Calculated properties

YScNb2Ge2 (P4mm) by PET-MAD-S 1.6 (machine-learned potential) (remark: doubtful: the cell is unstable against strain in DFT) -> second-order elastic constant C11 115.1 GPa, second-order elastic constant C12 120.4 GPa, second-order elastic constant C13 49.23 GPa, second-order elastic constant C33 157.8 GPa, second-order elastic constant C44 58.49 GPa
SnAuAgIn (I-4m2, no. 119) by MACE-MPA-0 (machine-learned potential) -> second-order elastic constant C11 72.16 GPa, second-order elastic constant C12 63.96 GPa, second-order elastic constant C13 54.93 GPa, second-order elastic constant C33 73.27 GPa, second-order elastic constant C44 -7.84 GPa
MgTaSb (P4/nmm, no. 129) by hybrid DFT (HSE06) (remark: doubtful: the cell is unstable against strain in DFT) -> second-order elastic constant C11 84.14 GPa, second-order elastic constant C12 144.6 GPa, second-order elastic constant C13 53.00 GPa, second-order elastic constant C33 186.0 GPa, second-order elastic constant C44 34.66 GPa
AgV2Ga4 (I4/mmm, no. 139) by hybrid DFT (HSE06) (remark: doubtful: the cell is unstable against strain in DFT) -> second-order elastic constant C11 124.1 GPa, second-order elastic constant C12 156.2 GPa, second-order elastic constant C13 64.65 GPa, second-order elastic constant C33 220.8 GPa, second-order elastic constant C44 34.67 GPa
AgCuSn2 (P4/mmm) by hybrid DFT (HSE06) -> second-order elastic constant C11 101.9 GPa, second-order elastic constant C12 51.33 GPa, second-order elastic constant C13 52.62 GPa, second-order elastic constant C33 98.11 GPa, second-order elastic constant C44 -7.42 GPa
NbRuRhGa (F-43m, no. 216) by PET-OMat-S (machine-learned potential) -> second-order elastic constant C11 121.1 GPa, second-order elastic constant C12 251.4 GPa, second-order elastic constant C44 73.75 GPa
Zr6GaSi (P-6m2, no. 187) by DFT-PBEsol (remark: doubtful: the cell is unstable against strain in DFT) -> second-order elastic constant C11 100.3 GPa, second-order elastic constant C12 166.2 GPa, second-order elastic constant C13 74.89 GPa, second-order elastic constant C33 195.2 GPa, second-order elastic constant C44 50.40 GPa
C3Si7 (R3m) by MACE-MPA-0 (machine-learned potential) -> second-order elastic constant C11 146.4 GPa, second-order elastic constant C12 62.26 GPa, second-order elastic constant C13 105.2 GPa, second-order elastic constant C33 176.8 GPa, second-order elastic constant C44 -12.30 GPa